Simulation summary

crystal & symmetry & system & functional & remark & result \\
\hline
monoclinic Rb₂KNaCu₂P₂ & Pm & - & PBEsol0 & - & theoretical smallest valence-to-conduction band gap at the same k-point 2.461 eV \\
monoclinic Sn₃Pb₃STe₅ & Cm & - & HSE & - & theoretical smallest valence-to-conduction band gap at the same k-point 0.582 eV \\
SrBi2O6 & P-31m & +2% uniaxial strain along [11-20] & DD-r2SCANH & - & theoretical smallest valence-to-conduction band gap at the same k-point 3.479 eV; median optical excitation energy 9.438 eV \\
rhombohedral Lu₂YAlO₆ & R-3 & - & r²SCAN & - & theoretical smallest valence-to-conduction band gap at the same k-point 4.629 eV \\
monoclinic auric chloride & P2₁/c & - & HLE17 & - & theoretical smallest valence-to-conduction band gap at the same k-point 1.208 eV \\
KNbO3 & Pm-3m & -0.5% uniaxial strain along [001] & r2SCAN+D3(BJ)-ATM & - & theoretical smallest valence-to-conduction band gap at the same k-point 2.644 eV \\
monoclinic AgCdGaTe₂Se & Cc & -3% biaxial strain in the (100) plane & r²SCAN & - & theoretical smallest valence-to-conduction band gap at the same k-point 0.520 eV \\
cubic ScPb₂TaO₆ & Fm-3m & - & B1WC & doubtful: the step to a band edge, which was taken from another method's bands, may not hold here & theoretical smallest valence-to-conduction band gap at the same k-point 3.935 eV \\
PbIBr2 & C2/m & - & CAM-B3LYP & - & theoretical smallest valence-to-conduction band gap at the same k-point 3.980 eV \\
tetragonal Cu₄ZrS₄ & I-42m & - & HSE & - & theoretical smallest valence-to-conduction band gap at the same k-point 2.946 eV; median optical excitation energy 5.418 eV \\
triclinic C₄H₆Cl₁₀Si₄ & P-1 & - & r2SCAN+D3(BJ) & - & theoretical smallest valence-to-conduction band gap at the same k-point 5.775 eV \\
rhombohedral NaLiGeTeO₆ & R3 & on the lattice of NaLiTiTeO6 & HSE & - & theoretical smallest valence-to-conduction band gap at the same k-point 4.995 eV; median optical excitation energy 11.72 eV \\